With r2SCAN, we obtain for ZrNi4Pd in F-43m a nearest-neighbour Ni–Ni distance of 2.37 angstrom, a nearest-neighbour Ni–Pd distance of 2.79 angstrom and a nearest-neighbour Zr–Ni distance of 2.79 angstrom.

Calculations on Ba3Cu2O6 in I4/mmm with r2SCAN yield a nearest-neighbour Cu–O distance of 1.94 angstrom and a nearest-neighbour Ba–O distance of 2.71 angstrom.